Calculated properties

| Compound | Symmetry | System | Method | Remark | Result |
|---|---|---|---|---|---|
| InBPAs | P3m1, #156 | under biaxial strain of +1.6% in the (10-10) plane, other dimensions fixed | RPBE | - | density of states within about 0.2 eV of the Fermi level 0.056 states/eV per atom |
| Co₃Cu₄Pt | P3m1, #156 | - | r2SCAN meta-GGA | - | density of states within about 0.2 eV of the Fermi level 0.463 states/eV per atom; spin polarisation near the Fermi level -39.74 %; largest spin moment on one atom 2.027 μB |
| NaCl-type ZrB | - | cell parameters taken from ZrC | DFT-LDA | - | density of states within about 0.2 eV of the Fermi level 0.507 states/eV per atom; mean Fermi velocity 6.998 10⁵ m/s |
| Hf6BiSb | P-6m2 | - | rSCAN | - | density of states within about 0.2 eV of the Fermi level 1.158 states/eV per atom |
| ordered In₀.₅Ga₀.₅As₀.₅Sb₀.₅ | P3m1, #156 | - | DFT (PBEsol) | - | density of states within about 0.2 eV of the Fermi level 0.119 states/eV per atom |
| Zr₂TiPtSi₄ | Pm, #6 | - | WC | - | density of states within about 0.2 eV of the Fermi level 0.483 states/eV per atom |
| YInN₂ | P4/mmm, #123 | under uniaxial strain of -1% in the [110] direction | PW91 | doubtful | density of states within about 0.2 eV of the Fermi level 0.030 states/eV per atom |
| FeCoPdCu | Pmmm, #47 | - | LAK | - | density of states within about 0.2 eV of the Fermi level 0.513 states/eV per atom; mean Fermi velocity 4.112 10⁵ m/s; spin polarisation near the Fermi level -58.12 %; largest spin moment on one atom 3.248 μB |
| Hf₅CN₄ | R-3m, #166 | (0001) plane strained biaxially by -2.4% | WC | - | density of states within about 0.2 eV of the Fermi level 0.272 states/eV per atom |
| HfN | P6₃/mmc, #194 | - | revTPSS | - | density of states within about 0.2 eV of the Fermi level 0.254 states/eV per atom |
| Ni₂InBi | Pmn2₁, #31 | under uniaxial strain of +3.6% in the [010] direction | DFT (PBEsol) | - | density of states within about 0.2 eV of the Fermi level 0.616 states/eV per atom; energy relative to the unstrained cell 4.013 meV/atom; uniaxial stress, positive in tension 2.154 GPa |
| PbRhPAs | P3m1 | - | r2SCAN meta-GGA | - | density of states within about 0.2 eV of the Fermi level 0.410 states/eV per atom; mean Fermi velocity 6.956 10⁵ m/s |
| YRu₂P₂ | I4/mmm, #139 | under uniaxial strain of -2% in the [001] direction | LDA (VWN) | - | density of states within about 0.2 eV of the Fermi level 0.371 states/eV per atom |
| ordered Zr₀.₅Ti₀.₅Ge₀.₅Si₁.₅ | C2, #5 | (001) plane strained biaxially by -2% | DFT (PBEsol) | - | density of states within about 0.2 eV of the Fermi level 0.342 states/eV per atom |
| Cd2YCP | P4mm | - | DFT-LDA | - | density of states within about 0.2 eV of the Fermi level 0.125 states/eV per atom |
| β-tin-type InSb | I-4m2 | +0.8% biaxial strain in the (001) plane | r2SCAN meta-GGA | - | density of states within about 0.2 eV of the Fermi level 0.395 states/eV per atom; mean Fermi velocity 12.37 10⁵ m/s; mean in-plane stress, positive in tension 0.991 GPa |